Calculated properties

With harmonic transition-state theory on RPBE//rev-vdW-DF2, we obtain for the reaction Ti(N(CH3)2)3(Cp)* + H* → Ti(N(CH3)2)3* + CpH* on Si-terminated C49-TiSi2(021) (axes a < c < b) (remark: the path may rise further; only an estimate, as no saddle converged) a log10 k_fwd (s⁻¹ per site, unit coverages) at 200 °C of -6.0, a log10 k_fwd (s⁻¹ per site, unit coverages) at 300 °C of -2.4, a log10 k_fwd (s⁻¹ per site, unit coverages) at 400 °C of 0.1 and a log10(k_rev/s⁻¹) at 300 °C, per site at unit coverages of -1.7.
Calculations on BeO [#186] (WZ, (0001)[2-1-10] shear loading, other σ_ij = 0) with PBEsol yield a Cauchy shear stress at 1.4% shear strain of 1.91 GPa, a Cauchy shear stress at 3.5% shear strain of 4.75 GPa, a Cauchy shear stress at 7% shear strain of 9.31 GPa, a Cauchy shear stress at 10.5% shear strain of 13.5 GPa, a Cauchy shear stress at 14% shear strain of 17.2 GPa and a Cauchy shear stress at 17.5% shear strain of 20.2 GPa.
Calculations on the reaction O-GaEt2* + NH2 → O-GaEt(CH2CH2)* + NH3 (hydrogen abstraction by a radical; following O-H* + GaEt3 → O-GaEt2* + C2H6; the grafted Ga is bonded to one O and one OH of the surface) on OH-terminated α-cristobalite SiO2(101) with 4.9 OH nm⁻² as single silanols (calculated in a cell of 1.63 square nanometers) with HSE06-D3(BJ)//r2SCAN+rVV10 (remark: not checked against measurements; depends by tenths of an eV on whether the radical is hydrogen-bonded; depends on whether the radical takes a hydrogen bond) yield an E(TS) − E(adsorbed reactants) of 0.21 eV, an E_TS relative to the separated reactants of -0.32 eV, a reverse activation energy relative to the adsorbed products of 0.88 eV and a largest energy rise from any state to any later state along the reaction coordinate, including product desorption of 0.67 eV.
Calculations on the F–B complex (F_i–B_C) in 4H-CSi [#186] (4H polytype, charge -1, spin 1/2, on the quasi-cubic site of C, about Cs symmetry, nucleus: Si with 3 C at 1.88 to 1.90 Å and 1 B at 1.91 Å, 1.91 Å from the atom with the most spin) with PBEsol on HSE06 geometries (remark: this charge is never the stable one; the isotropic part lacks core polarization) yield an A_iso(²⁹Si) of -26.7 MHz and an anisotropic HF interaction constant b for ²⁹Si (defined by A∥ = a + 2b) of -9.01 MHz.
With ωB97M-V//r2SCAN+rVV10, we obtain for the reaction Ga(OH)3* → Ga vacancy + Ga(OH)3(g) at a top Ga atom (originally bonded to 5 F) on 5-coordinated surface site of GaF3 (01-12) (simulation cell with a 2.01 nm² cross-section parallel to the surface) (remark: not checked against measurements) an energy change on desorption of the etch product of 5.51 eV.
Calculations on V_Si close to the interface between nitrided SiO2 and the polar faces of 4H-SiC (6.4 Å into the 4H-SiC from interface 2, the C face, (000-1), of 4H-SiC against nitrided SiO2, at a site bonded to 4 C) with HSE06 (remark: one site in one model; the defect moves or rebonds away from this site; this method missed its lab check) yield a C-13 isotropic hyperfine constant (A_iso) on the maximum-spin atom, charge state 0 of 62.6 MHz.
Calculations on a Cl atom (bonded to Al) of intact adsorbed AlCl3 on fluorinated monoclinic HfO2(001) surface with 7.6 bridging F atoms per nm² (adsorbate coverage of 0.95 per nm²) with PBEsol ΔSCF on r2SCAN+rVV10 geometries (remark: its lab check passed, but had no case like this; one of several forms of this termination; the surface is metastable, as it has a lower form) yield a Cl 2p3/2 BE (vs. E_vac of the adsorbate-free surface, one-point calibration to experiment) of 204.45 eV.
With LAK on r2SCAN geometries, we obtain for an O atom (bonded to 1 In and 3 Zn; 3.26 Å from the defect) at an O vacancy with one H 2.3 Å away (charge -1; as H on metal; the missing O was bonded to 1 In and 2 Zn; the metals nearest to the vacant site are Zn at 1.5 Å, Zn at 1.6 Å, In at 1.8 Å, In at 3.0 Å and In at 3.7 Å) in non-crystalline In-Zn oxide of metal composition In:Zn = 5:1 (remark: such values missed their lab check; a learned potential made the glass; it may ionize in a larger cell; metals trap two of the electrons, and in HSE06 such forms are almost never as stable as charge +1) a ¹⁷O quadrupolar coupling constant C_Q of 3.01 MHz.
Calculations on the gas-phase conversion of In(CH3O)2(CH3) to In(CH3O)3 via protonolysis by CH3OH with release of CH4 with r2SCAN-D4//ωB97X-D3(BJ) (remark: the same calculation in ωB97M-V missed its lab check on activation energies) yield an enthalpy of activation at 298 K (singlet pathway, from separated reactants) of 53.7 kJ/mol.
With transition-state theory on RPBE//r2SCAN+rVV10, we obtain for the etch step (*Si)2(*SiBr)SiBr + Cl(g) → (*Si)2SiBrCl + *SiBr• (Cl• breaking the Si-Si dimer bond) on Si(100)-(2×1) slab fully Br-capped at the dimers, one Br per dimer atom (simulation cell with a 1.18 nm² cross-section parallel to the surface) (remark: r2SCAN+rVV10 missed its lab check on barriers; a barrierless path may exist; semilocal DFT tends to lower or remove radicals' barriers) a log10 of the surface reaction rate constant in s⁻¹ at 25 °C, from the adsorbed state of 0.7, a log10 of the surface reaction rate constant in s⁻¹ at 250 °C, from the adsorbed state of 5.7 and a log10 of the surface reaction rate constant in s⁻¹ at 600 °C, from the adsorbed state of 8.4.
Calculations on the aqueous oxidation of the Ge-Ge bond of GeH(GeH3)2-GeH3 (a cluster model of germanium) by peracetic acid (3 further explicit waters, etchant at 1 mol/L, one-step oxidation) with LC-ωPBE-D3(BJ)/SMD//B3LYP-D4 (remark: this method missed its lab check; B3LYP-D4 and ωB97M-V disagree, so the saddle may be misplaced; ωB97M-V's barriers for Ge and SiGe are far above those from measured etch rates) yield a log10 of the Eyring rate constant per bond (s⁻¹) at 25 °C and 1 M etchant of -17.6.
With LAK with a full core hole on r2SCAN geometries, we obtain for an O atom (of a hydroxyl; neighbours Zn at 1.96 Å (which has 5 O), Ga at 2.10 Å (5 O), Zn at 2.40 Å (5 O); H at 0.973 Å; 0.97 Å from the defect) at interstitial H (charge +1; as a hydroxyl; nearest metals Zn at 2.4 Å, Ga at 2.7 Å, Zn at 2.8 Å, Ga at 2.8 Å and Zn at 2.9 Å) in reduced-density amorphous InGaZnO4 (ρ = 5.53 g cm⁻³) (convolved with a 1 eV broadening function, energies calibrated on the observed peak of ZnO) (remark: such values missed their lab check; a learned potential made the glass) an oxygen K-edge XAS onset (0.25 Mb cross-section threshold) of 533.19 eV, a centroid energy of the O K-edge absorption spectrum between 528 and 548 eV of 539.25 eV, a location of the 1st of 3 maxima in the O K-edge absorption cross-section of 535.4 eV, a hν at the 2nd of 3 O K-edge absorption maxima of 539.5 eV and an O K-edge absorption peak energy (3rd of 3 peaks) of 542.6 eV.
With rev-vdW-DF2, we obtain for solid Tm(C2H12B2N)3(thf) (C2H12B2N has SMILES [BH3-][N+]([BH3-])(C)C) (molecular crystal, space group P21/c, 4 formula units per primitive cell) (remark: this method missed its lab check on differences between like compounds; melting and decomposition are ignored; this method overstates metal-organics' vapor pressures, on average over tenfold; this functional's sublimation energies depend on the pseudopotentials) a log₁₀(P_sat/Pa) at 25 °C of -9.4, a log₁₀(P_sat/Pa) at 200 °C of 0.6, a log₁₀(P_sat/Pa) at 250 °C of 2.2, a log₁₀(P_sat/Pa) at 300 °C of 3.6 and a T_sub(P_vap = 1 Torr) of 519 K.
Calculations on an O atom (bonded to 1 In, 1 Ga and 1 Zn; 3.72 Å from the defect) at an O vacancy (charge 0; the missing O was bonded to 2 In and 1 Ga; nearest metals Ga at 1.5 Å, In at 1.7 Å, In at 2.2 Å, Ga at 3.3 Å and Ga at 3.5 Å) in In-Ga-Zn oxide (amorphous, 1:1:2 metal atomic ratio) with HSE06 on r2SCAN geometries (remark: such values missed their lab check; a learned potential made the glass) yield a ¹⁷O quadrupolar coupling constant C_Q of 3.99 MHz.
Calculations on an ordered monolayer of the phosphonic acid C18H39O3P (R-PO(OH)2 → RPO3* + H2, R = octadecyl) on unmodified cobalt (0001) with BEEF-vdW on rev-vdW-DF2 geometries (remark: this kind of calculation missed its lab check) yield a most favourable monolayer density in terms of energy per molecule (of 3.17, 3.81 and 4.76) of 4.76 molecules/nm².
Calculations on Cl on O's site next to Zr on Al's site in alpha-Al2O3 [R-3c] (charge 0, spin 1, about C1 symmetry, nucleus: Al with 6 O at 1.85 to 2.01 Å, 3.47 Å from the atom with the most spin) with PBEsol on HSE06 geometries (remark: the ground state is unsure; the isotropic part lacks core polarization) yield a ²⁷Al isotropic hyperfine coupling constant of 13.3 MHz and a ²⁷Al dipolar hyperfine coupling b (A_∥ = a_iso + 2b) of 0.79 MHz.
Calculations on dual cation-doped m-HfO2 (P21/c) with Y on 12.5% and Ge on 6.25% of cation sites and charge-compensating vacancies on 3.12% of O sites (unstressed, disorder represented by a single Hf26Y4Ge2O62 quasirandom cell) with PBEsol yield a mean static dielectric constant at fixed strain of 17.7, an ε_min^S (static, smallest principal value) of 15.1, a middle eigenvalue of the static dielectric tensor at fixed strain of 18.3 and a maximum principal static dielectric constant, strain-clamped of 19.7.
Calculations on Pca2₁ HfO2 with 12.5% Y on cation sites, compensated by vacancies on 3.12% of O sites ((111) film, equibiaxial strain +2%, one SQS realization (Hf28Y4O62), lowest unconstrained path found for polarization switching in 32 f.u.) with r2SCAN (remark: not checked against measurements) yield a transition-state energy for polarization switching, relative to the initial polar state of 28.9 meV per formula unit.
Calculations on Ir on Zn's site in wurtzite ZnO [P63mc] (charge +1, spin 1, about Cs symmetry, nucleus: O with 3 Zn at 1.96 to 2.04 Å and 1 Ir at 2.01 Å, 2.01 Å from the atom with the most spin, mean of 2 alike) with DD-PBE0 on HSE06 geometries yield an isotropic part of the ¹⁷O hyperfine tensor of -18.4 MHz, an anisotropic ¹⁷O hyperfine coupling constant b (A∥ = a + 2b) of 5.87 MHz and a net unpaired spin inside the atomic Voronoi polyhedron of 0.147 electrons.
With RPBE//rev-vdW-DF2, we obtain for the cleavage of Al(CH3)2Cl* into Al(CH3)2* and Cl* on the (110) face of Al/Ni-terminated NiAl predosed with 1.2 iPr-dad per square nanometre (1.64 nm² cell, iPr-dad: 1,4-diisopropyl-1,4-diazabutadiene) (remark: the saddle has no imaginary mode on a rigid slab; the clean surface's cell may differ in width) a transition-state energy relative to that on the clean surface, both referenced to the gas phase of 0.27 eV.
With r2SCAN+rVV10, we obtain for the reaction Ga(C2H5)3(g) → Ga(C2H5)2* + C2H5* (dissociative adsorption; Ga(C2H5)2 goes to the P atom and C2H5 to the Ga atom) at the two atoms of one dimer (bare Ga and bare P) on clean GaP(001)-2×4 with mixed dimers (2.36 nm² cell) a q_B(reacting P, TS) of -0.92 e and a q_B(reacting C, TS) of -0.47 e.
Calculations on the dissociation of adsorbed CH3CH2OH into adsorbed CH3CH2O and H on Ir(111) at an EtCp precoverage of 1.9 nm⁻² (1.61 nm² of surface per periodic cell) with r2SCAN+rVV10//rev-vdW-DF2 (remark: the same calculation in rev-vdW-DF2 missed its lab check on clean surfaces' barriers; it binds differently on the clean surface; the clean surface's cell may differ in width) yield a transition-state energy relative to that on the clean surface, both referenced to the gas phase of 0.14 eV.
With rev-vdW-DF2, we obtain for CH3 on N(CH3)2/Mo(321) at a precoverage of 3.6 N(CH3)2/nm² (1.11 nm² of surface per periodic cell) (remark: this method missed its lab check on clean surfaces) an adsorption energy (negative values indicate binding) of -2.32 eV and an E_ads − E_ads(clean surface), positive if weaker of 0.50 eV.
Calculations on the vacancy–Be complex (VAs–BeAl) in AlAs (ground-state configuration in each charge state) with HSE06 (remark: not checked against measurements) yield a (0/-1) charge transition level above the VBM at -1.5% hydrostatic volume change of 1.708 eV, a (0/-1) charge transition level above the VBM at +1.5% hydrostatic volume change of 1.759 eV, an ε(0/-1) − E_VBM at +2% (001) biaxial strain, lowest-energy orientation of 1.569 eV and a (0/-1) charge transition level above the VBM at +1% strain under uniaxial stress along [110], most favorable defect orientation of 1.701 eV.